Formula, Space group, Functional, Result
LaAgSnTe3, P21/m, r2SCAN+rVV10, electric field gradient Vzz at Sn -5.90 ×10²¹ V/m²; EFG asymmetry (Sn) 0.33
Sr2Fe2Si2C, C2/m, r²SCAN, volume 18.8 Å3/atom